MnO [R3m], at the lattice parameters of CoO by rigid-ion Morse (force field) => highest zone-centre vibration of the computed cell 657.7 cm⁻¹
ordered Mo₀.₇₅W₀.₂₅O₂ [Pm3̄m] by HISS (remark: doubtful: the cells may be in different spin or electronic states, so their differences needn't come from the stated change) => highest zone-centre vibration of the computed cell 750.6 cm⁻¹
RhRuSn₄ [I422] by HSE06 => highest zone-centre vibration of the computed cell 241.3 cm⁻¹
NiRh₄ [C2/m] by r2SCAN (remark: doubtful) => highest zone-centre vibration of the computed cell 259.4 cm⁻¹
ordered Mg₀.₅Cd₂.₅Ir₂Ag [I4/mmm] by SevenNet-0 (machine-learned potential) (remark: doubtful: it relaxed to a cell whose proportions differ from the given one's by over 8%) => highest zone-centre vibration of the computed cell 273.4 cm⁻¹, energy of mixing from Mg3Ir2Ag and Cd3Ir2Ag in the P4/mmm structure -12.64 meV/atom
BaMn₂O₈Sr₂ [R3m] by r2SCAN => highest zone-centre vibration of the computed cell 882.5 cm⁻¹, largest spin moment on one atom 1.540 μB
INaO₆Sr₂ [Fm3̄m] by MACE-MPA-0 (machine-learned potential) => highest zone-centre vibration of the computed cell 708.9 cm⁻¹
Cu2Al3 [P-3m1] by PET-OMat-S (machine-learned potential) => highest zone-centre vibration of the computed cell 343.9 cm⁻¹